DFT results

## InAl4AsSb4 (space group R3m), neutral Al-on-As antisite, 70-atom cell
SCAN+rVV10 results
remark: doubtful: the moment doesn't fit the electron count, so bands are partly filled on this k-mesh
total magnetization of the cell: 1 Bohr magnetons
maximum local spin moment: 0.081 Bohr magnetons

## W2NaRb3O8 (space group P-3m1), H_O defect (2-fold site), 1 in 16
PBEsol results
total magnetization of the cell: 1 Bohr magnetons
maximum local spin moment: 0.242 Bohr magnetons

## LiLa2FeO6 (space group R-3), Pd substituting for Li, 1 in 4
r²SCAN+rVV10 results
remark: not the ground state
total magnetization of the cell: 15 Bohr magnetons
maximum local spin moment: 3.159 Bohr magnetons

## orthorhombic BeSiN2, Pt_Be defect, 1 in 8
r²SCAN+D3(BJ)-ATM results
total magnetization of the cell: 2 Bohr magnetons
maximum local spin moment: 0.897 Bohr magnetons

## Zn2RbBO3Br2 (space group R32), neutral V_Br defect, 36-atom cell
r²SCAN results
total magnetization of the cell: 1 Bohr magnetons
maximum local spin moment: 0.113 Bohr magnetons

## LiSrHTa2O7 (space group Ama2), Ru_Ta defect (6-fold site), 25% Ru
TASK results
total magnetization of the cell: 3.001 Bohr magnetons

## La2YLuO6 (space group R3), neutral La vacancy (site 1 of 2), 30-atom cell
PBEsol results
total magnetization of the cell: 2.986 Bohr magnetons
maximum local spin moment: 0.371 Bohr magnetons

## anticotunnite Li2O, P_O defect, 6.25% P
v2-sregTM results
total magnetization of the cell: 0.998 Bohr magnetons
maximum local spin moment: 0.310 Bohr magnetons

## M-YTaO4 (space group C2/c), Ba substituting for Ta, 1 in 4
AM05 results
total magnetization of the cell: 3.001 Bohr magnetons
maximum local spin moment: 0.466 Bohr magnetons

## zinc-blende MgSe, Re_Mg defect, 1 in 27
optPBE-vdW results
total magnetization of the cell: 0.998 Bohr magnetons
maximum local spin moment: 0.564 Bohr magnetons

## CoEu2S2Te2O14 (space group P-1), Se_O defect (site 7 of 7), 1 in 28
PBEsol results
total magnetization of the cell: 26 Bohr magnetons
maximum local spin moment: 6.381 Bohr magnetons

## trirutile MgBi2O6, Ir at the Bi position, 1 out of 8
r²SCAN+rVV10 results
total magnetization of the cell: 1.926 Bohr magnetons
maximum local spin moment: 0.878 Bohr magnetons

## TlC4O2F2 (space group P-1), P_O defect (site 2 of 2), 12.5% P
MS-PBEl results
total magnetization of the cell: 1 Bohr magnetons
maximum local spin moment: 0.305 Bohr magnetons

## rock-salt PbTe (space group Fm-3m), Re substituting for Pb, 12.5% Re
TASK results
total magnetization of the cell: 0.934 Bohr magnetons
maximum local spin moment: 0.900 Bohr magnetons

## BeAs2 (space group P21/c), neutral As_i defect, 48-atom cell
SCAN+rVV10 results
total magnetization of the cell: 1 Bohr magnetons
maximum local spin moment: 0.305 Bohr magnetons

## γ-GaSe (space group R3m), Pt substituting for Ga (site 1 of 2), 1 in 14
rVV10 results
total magnetization of the cell: 1 Bohr magnetons
maximum local spin moment: 0.317 Bohr magnetons

## BiGaIr2Nb2 (space group Fdd2), Fe_Ir defect, 1 in 8
r²SCAN+rVV10 results
total magnetization of the cell: 1 Bohr magnetons
maximum local spin moment: 1.573 Bohr magnetons

## LiP (space group P21/c), Te_P defect (4-fold site), 1 in 32
PBEsol results
total magnetization of the cell: 1 Bohr magnetons
maximum local spin moment: 0.192 Bohr magnetons

## stannite CdCu2GeSe4, Sb_Cd defect, 1 in 5
PBEsol results
remark: doubtful: the moment doesn't fit the electron count, so bands are partly filled on this k-mesh
total magnetization of the cell: 0.880 Bohr magnetons
maximum local spin moment: 0.151 Bohr magnetons

## In3Np (space group Pm-3m), Y_Np defect, 1 in 8
r²SCAN results
remark: doubtful: the moment doesn't fit the electron count, so bands are partly filled on this k-mesh
total magnetization of the cell: 5.253 Bohr magnetons
maximum local spin moment: 4.049 Bohr magnetons

## Zn2MgS3 (space group Pmn21), P_S defect (next to 1 Mg and 3 Zn), 1 in 12
r²SCAN results
remark: doubtful: the moment doesn't fit the electron count, so bands are partly filled on this k-mesh
total magnetization of the cell: 0.778 Bohr magnetons
maximum local spin moment: 0.265 Bohr magnetons

## CoCaS2O8 (space group C2/m), neutral Cu_i defect, 36-atom cell
r²SCAN results
total magnetization of the cell: 8 Bohr magnetons
maximum local spin moment: 2.425 Bohr magnetons

## ZnBr2 (space group I-42d), Ga substituting for Zn, 1 in 10
TASK results
total magnetization of the cell: 1 Bohr magnetons
maximum local spin moment: 0.358 Bohr magnetons

## ZrS2 (space group P63mc), As_S defect (site 1 of 2), 1 in 16
rVV10 results
remark: doubtful
total magnetization of the cell: 0.222 Bohr magnetons
maximum local spin moment: 0.062 Bohr magnetons

## KCl, neutral V_K defect, 32-atom cell
PBEsol results
total magnetization of the cell: 0.992 Bohr magnetons
maximum local spin moment: 0.085 Bohr magnetons

## BaGa2B2O7 (space group Cmcm), neutral Ga vacancy, 24-atom cell
PBEsol results
total magnetization of the cell: 3 Bohr magnetons
maximum local spin moment: 0.626 Bohr magnetons

## scheelite-type VLuO4 (space group I41/a), Sr_V defect, 1 in 8
PBEsol+SOC results
total magnetization of the cell: 2.988 Bohr magnetons
maximum local spin moment: 0.384 Bohr magnetons
magnitude of the largest atomic orbital magnetic moment: 0.017 Bohr magnetons

## Na4NiTeO6 (space group P-1), neutral Na vacancy (site 5 of 5), 48-atom cell
r²SCAN results
total magnetization of the cell: 7 Bohr magnetons
maximum local spin moment: 1.666 Bohr magnetons

## Sn2Zn2NAs3 (space group C2), Si_As defect (site 1 of 2), 1 in 12
r²SCAN results
total magnetization of the cell: 0.993 Bohr magnetons
maximum local spin moment: 0.239 Bohr magnetons

## NbVF6 (space group Fm-3m), neutral V vacancy, 32-atom cell
r²SCAN results
remark: not the ground state
total magnetization of the cell: 7 Bohr magnetons
maximum local spin moment: 2.302 Bohr magnetons

## MgZn3W4O16 (space group P2), neutral O vacancy (site 1 of 8), 24-atom cell
LDA results
remark: doubtful: the moment doesn't fit the electron count, so bands are partly filled on this k-mesh
total magnetization of the cell: 1.795 Bohr magnetons
maximum local spin moment: 1.021 Bohr magnetons

## H-type La2Si2O7 (space group P-1), neutral La vacancy (site 1 of 4), 44-atom cell
r²SCAN+D3(BJ)-ATM results
total magnetization of the cell: 3 Bohr magnetons
maximum local spin moment: 0.586 Bohr magnetons